First-principles data

Task: estimate the r2SCAN meta-GGA result for Pb3ZrHf2O9 (No. 25) (cell parameters taken from Pb3ZrTi2O9).
Answer: average nearest-neighbor distance ⟨d_NN⟩ 2.090 Å and ⟨d⟩ from the Hf site to its 5 NNs 2.006 Å

Q: What does DFT (PBEsol) give for WZrRuN3 (P-6) (on the lattice of TaZrRuN3)?
A: The average nearest-neighbor distance ⟨d_NN⟩ is 2.113 Å and the ⟨d⟩ from the W site to its 6 NNs is 2.115 Å.

Q: What does r2SCAN meta-GGA give for ordered Cd0.25Mg0.75O (No. 115) (remark: doubtful)?
A: The average nearest-neighbor distance ⟨d_NN⟩ is 2.003 Å and the c-axis lattice parameter is 9.441 Å.

Task: estimate the r2SCAN meta-GGA result for CdHgZnTe3 (No. 44) ((001) biaxial strain, ε_∥ = +3%, ε_⊥ = 0).
Answer: average nearest-neighbor distance ⟨d_NN⟩ 2.809 Å, minimum first-shell distance around Te 2.738 Å and longest Te–X distance (X = first-shell neighbor) 2.887 Å

Task: estimate the DFT (PBEsol) result for Ni2Si (No. 62) ((001) biaxial strain, ε_∥ = +3%, ε_⊥ = 0).
Answer: average nearest-neighbor distance ⟨d_NN⟩ 2.327 Å, minimum first-shell distance around Si 2.300 Å and longest Si–X distance (X = first-shell neighbor) 2.785 Å

Task: estimate the DFT (PBEsol) result for a 2D sheet of ordered InTe0.5Se0.5 (ΔL/L_0 = +2% along the in-plane direction orthogonal to a shortest lattice vector, other dimensions clamped).
Answer: average nearest-neighbor distance ⟨d_NN⟩ 2.738 Å, distance between the outermost atomic planes 5.390 Å, minimum first-shell distance around Te 2.811 Å and longest Te–X distance (X = first-shell neighbor) 2.817 Å

Q: What does DFT (PBEsol) give for a 2D sheet of GeVS2Se2 (cell parameters taken from TiVS2Se2)?
A: The average nearest-neighbor distance ⟨d_NN⟩ is 2.361 Å, the distance between the outermost atomic planes is 3.172 Å and the ⟨d⟩ from the Ge site to its 6 NNs is 2.426 Å.

Task: estimate the DFT (PBEsol) result for Pb2Si3CGe4 (No. 160) (cell parameters taken from Sn2Si3CGe4).
Answer: average nearest-neighbor distance ⟨d_NN⟩ 2.300 Å and ⟨d⟩ from the Pb site to its 4 NNs 2.610 Å

Q: What does DFT (PBEsol) give for a sheet of ZnCdCl4?
A: The average nearest-neighbor distance ⟨d_NN⟩ is 2.488 Å, the distance between the outermost atomic planes is 2.838 Å, the lattice parameter a is 3.661 Å, the lattice constant b is 6.400 Å and the ⟨d⟩ from the Zn site to its 6 NNs is 2.473 Å.

Q: What does DFT (PBEsol) give for Ba2TiSnO6 (No. 123) ((110) biaxial strain, ε_∥ = +3%, ε_⊥ = 0)?
A: The average nearest-neighbor distance ⟨d_NN⟩ is 2.206 Å, the minimum first-shell distance around Sn is 2.086 Å and the longest Sn–X distance (X = first-shell neighbor) is 2.144 Å.

Task: estimate the DFT-LDA result for Fe7Ni (No. 12) ((001) biaxial strain, ε_∥ = +2%, ε_⊥ = 0).
Answer: average nearest-neighbor distance ⟨d_NN⟩ 2.377 Å, minimum first-shell distance around Ni 2.377 Å and longest Ni–X distance (X = first-shell neighbor) 2.444 Å

Q: What does DFT (PBEsol) give for Ba2SrTi3O9 (Amm2) (-0.8% biaxial strain in the (001) plane) (remark: doubtful: the cell may not be fully relaxed)?
A: The average nearest-neighbor distance ⟨d_NN⟩ is 2.066 Å, the minimum first-shell distance around Ti is 1.873 Å and the longest Ti–X distance (X = first-shell neighbor) is 2.109 Å.

Q: What does DFT (PBEsol) give for Cu2NiSn (Pmmn) (+4.5% biaxial strain in the (001) plane, other dimensions held)?
A: The average nearest-neighbor distance ⟨d_NN⟩ is 2.651 Å, the minimum first-shell distance around Ni is 2.647 Å and the longest Ni–X distance (X = first-shell neighbor) is 2.811 Å.

Task: estimate the DFT (PBE) result for ordered In0.5Ga0.25Al0.25As (No. 6) ((100) biaxial strain, ε_∥ = +3%, ε_⊥ = 0).
Answer: average nearest-neighbor distance ⟨d_NN⟩ 2.578 Å, minimum first-shell distance around Al 2.509 Å and longest Al–X distance (X = first-shell neighbor) 2.604 Å

Task: estimate the rev-vdW-DF2 result for PbSiCSn (No. 25) (uniaxially strained by +2% along [010], zero transverse strain).
Answer: average nearest-neighbor distance ⟨d_NN⟩ 2.220 Å, minimum first-shell distance around Si 1.837 Å and longest Si–X distance (X = first-shell neighbor) 1.837 Å

Q: What does DFT (PBEsol) give for cubic CaRuO3 (Pm-3m) (on the lattice of SrRuO3)?
A: The average nearest-neighbor distance ⟨d_NN⟩ is 2.116 Å and the ⟨d⟩ from the Ca site to its 12 NNs is 2.764 Å.

Q: What does DFT (PBEsol) give for Pt4Na7Sb (R3m) (on the lattice of Pt4Bi7Sb)?
A: The average nearest-neighbor distance ⟨d_NN⟩ is 2.688 Å and the ⟨d⟩ from the Na site to its 4 NNs is 2.935 Å.

Task: estimate the DFT (PBEsol) result for Li4TiO4 (No. 63) (+4.5% [001]/[010] shear strain).
Answer: average nearest-neighbor distance ⟨d_NN⟩ 1.878 Å, minimum first-shell distance around O 1.823 Å and longest O–X distance (X = first-shell neighbor) 2.142 Å

Task: estimate the DFT (PBEsol) result for CoNi3Si8 (No. 65) (+4.5% [100]/[001] shear strain).
Answer: average nearest-neighbor distance ⟨d_NN⟩ 2.301 Å, minimum first-shell distance around Si 2.288 Å and longest Si–X distance (X = first-shell neighbor) 2.717 Å

Task: estimate the DFT (PBEsol) result for Si2As2O (No. 36) (cell parameters taken from Si2P2O).
Answer: average nearest-neighbor distance ⟨d_NN⟩ 1.921 Å and ⟨d⟩ from the As site to its 3 NNs 2.344 Å

Task: estimate the DFT (PBEsol) result for Pb4SnSe5 (No. 139) ((001) biaxial strain, ε_∥ = +3%, ε_⊥ = 0).
Answer: average nearest-neighbor distance ⟨d_NN⟩ 3.017 Å, minimum first-shell distance around Pb 3.019 Å and longest Pb–X distance (X = first-shell neighbor) 3.127 Å

Q: What does DFT (PBE) give for MgGePBi (No. 160) (cell parameters taken from MgGePSb)?
A: The average nearest-neighbor distance ⟨d_NN⟩ is 2.543 Å and the ⟨d⟩ from the Bi site to its 4 NNs is 2.810 Å.

Task: estimate the DFT (PBEsol) result for ordered Ge0.9Si0.1 (No. 119) (+2.25% [100]/[001] shear strain).
Answer: average nearest-neighbor distance ⟨d_NN⟩ 2.431 Å, minimum first-shell distance around Ge 2.405 Å and longest Ge–X distance (X = first-shell neighbor) 2.467 Å

Q: What does DFT (PBEsol) give for HfVB2 (No. 31) (+2.25% [001]/[010] shear strain)?
A: The average nearest-neighbor distance ⟨d_NN⟩ is 2.068 Å, the minimum first-shell distance around V is 2.226 Å and the longest V–X distance (X = first-shell neighbor) is 2.315 Å.